First-principles data

According to r2SCAN+rVV10, Ba2 Pa1 Sb3 (space group C2/m, #12) has a mean atomic volume of 37.8 Å³ per atom.
At the r²SCAN level, K2SiO3 (space group Cmcm) shows a compression modulus of 52 GPa.